DFT results

1. Nb$_{2}$TiHf$_{2}$N$_{5}$ (Immm, #71), +2.25% biaxial strain in the (010) plane: PBE density of states within about 0.2 eV of the Fermi level 0.440 states/eV per atom, energy relative to the unstrained cell 21.11 meV/atom, mean in-plane stress, positive in tension 12.79 GPa
2. MoNbTa$_{2}$C$_{4}$ (C2/m, #12), +1.5% biaxial strain in the (100) plane, other dimensions held: PBEsol density of states within about 0.2 eV of the Fermi level 0.321 states/eV per atom, energy relative to the unstrained cell 10.53 meV/atom, mean in-plane stress, positive in tension 11.02 GPa
3. TaSeS, two-dimensional (2D) nanosheet: r2SCAN+SOC density of states within about 0.2 eV of the Fermi level 0.703 states/eV per atom, mean in-plane Young's modulus of the sheet 105.2 N/m
4. ZrHfCN (P2/m, #10), -1.5% uniaxial strain along [001]: rev-vdW-DF2 density of states within about 0.2 eV of the Fermi level 0.250 states/eV per atom, energy relative to the unstrained cell 3.905 meV/atom, uniaxial stress, positive in tension -6.600 GPa